First-principles data

| formula | system | functional | isotropic ¹⁴N hyperfine coupling a [MHz] | axial ¹⁴N hyperfine coupling b (A∥ = a + 2b) [MHz] | quadrupole coupling eQVzz/h of ¹⁴N [MHz] | net spin on the atom (in its Voronoi cell) [electrons] |
|---|---|---|---|---|---|---|
| w-aluminum nitride | pair made of Y incorporated on the Al sublattice and a native N interstitial, charge 0, spin 1/2, about Cs symmetry, nucleus: N with 1 N at 1.34 Å, 2 Al at 1.79 to 1.91 Å and 1 Y at 2.29 Å, part of the defect and with the most spin, mean of 2 alike | PBEsol on HSE06 geometries | 7.47 | 18.8 | -3.88 | 0.363 |